Crystal & Symmetry & System & Functional & Shortest Al–Al distance [angstrom] \\
\hline
ordered In0.25Al0.125Ga0.625As0.75Sb0.25 & Pm & close pair & DFT (r2SCAN) & 4.161 \\